Calculated properties

Within DFT (PBEsol), hexagonal thallium(I) arsenate [P6_3] is found to have a ⟨ε_∞⟩ of 4.723, an isotropically averaged refractive index n(λ → ∞) of 2.173 and an extraordinary minus ordinary refractive index of 0.052.
Within r2SCAN+rVV10, monoclinic CaZrHf2O7 [C2] (-1% biaxial strain in the (001) plane) is found to have a volume per atom of 14.9 Å^3/atom.
rhombohedral HfSiCSn [R3m] was studied in DFT (PBEsol), where its lowest optical phonon frequency at Γ (imaginary shown as negative) equals 37.67 1/cm.
monoclinic W2GaC [Cm] was studied in hybrid DFT (HSE06), where its calculated band gap equals 0.00 eV.
orthorhombic AgAuIn2 [Amm2] was studied in DFT (r2SCAN), where its volume per atom equals 21.1 Å^3/atom.
Within DFT (r2SCAN), monoclinic B8P3As4Sb [Pm] is found to have a volume per atom of 13.4 Å^3/atom.
Within hybrid DFT (HSE06), rhombohedral TiNbC2 [R3m] is found to have a DOS within ~0.2 eV of E_F of 0.365 states/eV per atom and an average v_F of 4.225 10⁵ m/s.
trigonal Hg2Zn4S3Se3 [P3m1] (+2% uniaxial strain along [0001]) was studied in Stillinger-Weber (force field) (remark: without LO-TO splitting), where its maximum zone-center phonon frequency (no LO-TO splitting) equals 439 1/cm.
orthorhombic YMnFeAl2C [Pmmm] was studied in DFT (r2SCAN) (remark: doubtful: the cell isn't fully relaxed), where its volume per atom equals 14.0 Å^3/atom.
Within PBEsol+SOC, cubic Gd3YO [Pm-3m] (at 0.5 GPa) is found to have a net magnetic moment μ of 4.31 μ_B/atom.
MgV2Br6 [C2/m] (on the lattice of MgV2Cl6) was studied in r2SCAN+D3(BJ), where its net magnetic moment μ equals 0.67 μ_B/atom.
orthorhombic ScInZr2C4 [Cmmm] was studied in r2SCAN+SOC, where its volume per atom equals 13.2 Å^3/atom.
Within Stillinger-Weber (force field), rhombohedral CdZn6Te7 [R3m] is found to have a G_H of 20.24 GPa, a modulus of elasticity (Hill average) of 53.55 GPa, a stiffness matrix element C11 of 81.77 GPa, a stiffness matrix element C12 of 37.69 GPa, a stiffness matrix element C13 of 34.00 GPa and a stiffness matrix element C33 of 78.51 GPa.
MgZr3 [I4/mmm] was studied in EAM (force field), where its lowest optical phonon frequency at Γ (imaginary shown as negative) equals 132.4 1/cm.
tetragonal Lu3O4Br [P4/mmm] was studied in DFT (PBEsol), where its m_e* equals 0.33 mₑ.
rhombohedral Ca2SSe [R-3m] was studied in DD-PBE0, where its calculated band gap equals 3.35 eV.